At the r2SCAN meta-GGA level, BaCaMo2O8 (I-4) shows a compression modulus of 71 GPa. At the DFT (PBEsol) level, BaK<sub>2</sub>O<sub>4</sub>Pt (#119) shows a compression modulus of 60 GPa. According to DFT (PBEsol), MgAu2AgAl2 (P-3m1) has a compression modulus of 108 GPa. At the DFT (PBEsol) level, Al<sub>3</sub>Hf<sub>8</sub>Pb (#89) shows a compression modulus of 113 GPa. According to PET-OMat-S+D3(BJ) (machine-learned potential), CIn<sub>2</sub>S (#122) has a compression modulus of 79 GPa. According to DFT (PBEsol), HfIr<sub>2</sub>Ti (#74) has a compression modulus of 224 GPa. At the PET-OMat-S (machine-learned potential) level, Al7P5As2 (R3m) shows a compression modulus of 78 GPa. At the r²SCAN+rVV10 level, HfSe<sub>2</sub>Te<sub>2</sub>W (#187) shows a compression modulus of 35 GPa. At the MACE-MPA-0 (machine-learned potential) level, AgAu<sub>2</sub>CuIn<sub>2</sub> (#5) shows a compression modulus of 80 GPa. According to GFN1-xTB (tight binding), Ge<sub>8</sub>Si<sub>3</sub>Sn (#156) has a compression modulus of 69 GPa. According to PET-MAD-S 1.6 (machine-learned potential), Al<sub>3</sub>CuTi<sub>2</sub>W<sub>2</sub> (#99) has a compression modulus of 155 GPa. According to EAM (force field), Au<sub>4</sub>Ni<sub>3</sub>Pt (#166) has a compression modulus of 165 GPa. At the DFT (PBEsol) level, Pd4Pt4Ag (I4/mmm) shows a compression modulus of 228 GPa. At the DFT-LDA level, BeMgP<sub>4</sub>Si<sub>2</sub> (#82) shows a compression modulus of 90 GPa. According to PET-OMat-S (machine-learned potential), Ti2SiC (R3m) has a compression modulus of 163 GPa. According to SevenNet-0 (machine-learned potential), STi<sub>3</sub> (#167) (remark: doubtful: it relaxed to a cell whose proportions differ from the given one's by over 8%) has a compression modulus of 106 GPa. According to r²SCAN+rVV10, Hf<sub>3</sub>S<sub>5</sub>Se<sub>3</sub>Ti (#156) has a compression modulus of 37 GPa. According to DFT (PBEsol), AuBaPb<sub>3</sub> (#107) has a compression modulus of 47 GPa. According to DFT (PBEsol), O<sub>5</sub>Sr<sub>2</sub>Y<sub>2</sub> (#12) has a compression modulus of 116 GPa. At the DFT (PBEsol) level, Pb<sub>2</sub>SnTe<sub>4</sub>Zn (#10) shows a compression modulus of 48 GPa. At the MACE-MPA-0 (machine-learned potential) level, AlIn<sub>3</sub>N<sub>2</sub>Sb<sub>2</sub> (#6) shows a compression modulus of 58 GPa. At the DFT (PBEsol) level, Na4Br3F (Pm-3m) shows a compression modulus of 23 GPa. According to B3LYP, InLa<sub>2</sub>NaTe<sub>4</sub> (#10) has a compression modulus of 25 GPa. According to DFT (PBEsol), Cs2Ag2HfS4 (C222) has a compression modulus of 27 GPa.